Calculated properties

Formula & Symmetry & Case & Functional & Theoretical band gap [eV] \\
\hline
monoclinic Si$_{3}$CO$_{8}$ & C2 & +1.5% (001) biaxial strain & PBEsol & 5.8 \\